Calculated properties

monoclinic CuNb3O8 (No. 15) / DFT (PBEsol) (remark: without LO-TO splitting) / maximum zone-center phonon frequency (no LO-TO splitting): 828 cm^-1
tetragonal SrZnAsF (No. 129) / PET-MAD-S 1.6 (machine-learned potential) / V/N: 19.2 Å^3/atom